Computed values

Formula & Space group & Theory & Result \\
\hline
KMo2F7 & P2/m & r2SCAN meta-GGA & site magnetic moment (max.) 1.09 μ_B; spontaneous magnetization 0.00 T; ferromagnetic stabilization energy relative to the lowest competing magnetic order -170.2 meV per magnetic atom \\
Cs2NiI6 & P-3m1 & HSE06 hybrid DFT & computed electronic band gap 0.5 eV \\
B2 rhodium aluminide & Pm-3m & GGA-PBE & bulk modulus 196 GPa \\
Gd2WO6 & Ccce & r2SCAN meta-GGA & site magnetic moment (max.) 6.85 μ_B; spontaneous magnetization 0.00 T; ferromagnetic stabilization energy relative to the lowest competing magnetic order -4 meV per magnetic atom \\